Calculated properties

| formula | system | method | remark | min E_seg vs. substitutional solute in bulk Si (E_seg < 0: segregation favored) [eV] |
|---|---|---|---|---|
| Cu substituting for Si at the Σ5 (210)[001] symmetric tilt grain boundary in diamond-cubic Si | charge 0, one solute atom per 0.99 nm² | HSE06 | not checked against measurements | -0.97 |